The reaction P(SiH3)3(g) → P(SiH3)2* + SiH3* (dissociative adsorption) at two bonded surface atoms (bare Si and bare Si) on otherwise hydrogen-terminated Si(110) surface (in-plane supercell area 1.25 nm²) was studied in transition-state theory on HSE06-D3(BJ)//r2SCAN+rVV10 with a ωB97M-V cluster correction (remark: r2SCAN+rVV10 missed its lab check on barriers), where its log10 of the rate constant in s⁻¹ from the adsorbed state at 400 °C equals 10.6, its log10 of the rate constant in s⁻¹ from the adsorbed state at 600 °C equals 11.1, its log10 of the rate constant in s⁻¹ from the adsorbed state at 800 °C equals 11.4 and its log10 of the rate constant in s⁻¹ from the adsorbed state at 1000 °C equals 11.6.

Within transition-state theory on HSE06-D3(BJ)//r2SCAN+rVV10, the reaction O-TaCl4* + BEt3 → O-TaEtCl3* + BEt2Cl (ligand swap with a co-reactant; following O-H* + TaCl5 → O-TaCl4* + HCl; the grafted Ta is bonded to one O and one OH of the surface) on α-cristobalite SiO<sub>2</sub>(101) with single silanols (one OH per surface Si) at 4.9 per nm² (in-plane supercell area 1.63 nm²) (remark: not checked against measurements; a higher saddle may lie on the way) is found to have a log10 of the rate constant in s⁻¹ from the adsorbed state at 100 °C of -1.9, a log10 of the rate constant in s⁻¹ from the adsorbed state at 200 °C of 1.2, a log10 of the rate constant in s⁻¹ from the adsorbed state at 300 °C of 3.2 and a log10 of the rate constant in s⁻¹ from the adsorbed state at 400 °C of 4.6.

Within transition-state theory on HSE06-D3(BJ)//r2SCAN+rVV10, the reaction SiH3CH3(g) → SiH2CH3* + H* (dissociative adsorption; SiH2CH3 goes to the Si atom and H to the Ge atom) at the two atoms of one dimer (bare Si and bare Ge) on adsorbate-free Si<sub>0.5</sub>Ge<sub>0.5</sub>(001)-(2×1) with its in-plane lattice constrained to that of Si (−2.0%) (in-plane supercell area 2.36 nm²) (remark: r2SCAN+rVV10 missed its lab check on barriers; one random arrangement of the alloy) is found to have a log10 of the rate constant in s⁻¹ from the adsorbed state at 800 °C of 9.6 and a log10 of the rate constant in s⁻¹ from the adsorbed state at 1000 °C of 10.0.